DFT results

VNbO4(100) surface (Imm2), 7.9-Å-thick slab by r2SCAN => conduction band minimum below the vacuum level 4.22 eV